DFT results

We ran r²SCAN on Ta substituting for Sc at the Σ5 (310)[001] symmetric tilt grain boundary in L12 Al3Sc (segregant areal density 0.95 nm^-2) (remark: not checked against measurements) and found that its segregation energy at the most favorable site relative to the corresponding bulk Al3Sc site, negative if segregating is -0.48 eV.